First-principles data

| Compound | System | Method | Remark | log₁₀ of the forward rate constant kf (s⁻¹) at 200 °C | log₁₀ of the forward rate constant kf (s⁻¹) at 300 °C | log₁₀ of the forward rate constant kf (s⁻¹) at 400 °C |
|---|---|---|---|---|---|---|
| the reaction Ru(cymene)(tmm)* → Ru(cyclo[C(CH(CH3)2)CHCHC(CH2)CHCH])(tmm)* + H* on Ru(0001) precovered with 10.1 H per nm² | 1.59 nm² cell, cymene: p-cymene, tmm: trimethylenemethane | harmonic transition-state theory on rev-vdW-DF2 | this method missed its lab check on clean surfaces' barriers; the search may have missed a lower arrangement of the layer; may be too fast, as any rise to the separated fragments isn't counted | 10.8 | 11.2 | 11.5 |
| reaction Ir(EtCp)(cod)* → Ir(cyclo[CCH2CH2CHCHCH2CH2CH])(EtCp)* + H* on Ir(211) precovered with 5.5 H per nm² | 1.82 nm² cell, cod: 1,5-cyclooctadiene | harmonic transition-state theory on rev-vdW-DF2 | this method missed its lab check on clean surfaces' barriers; an adsorbate's ring lies on the surface, and has nearly left its metal; the barrier may be far too high, as the path may not begin at the reactant's lowest pose; may be too fast, as any rise to the separated fragments isn't counted | 6.9 | 8.0 | 8.8 |